AuGaSe2 (P4_2/m) (+2% biaxial strain in the (110) plane, other dimensions held) was studied in SCAN0, where its calculated VBM–CBM gap equals 4.21 eV.

Within hybrid DFT (HSE06), ScMgPt2Al (I-4m2) is found to have a calculated VBM–CBM gap of 0.00 eV.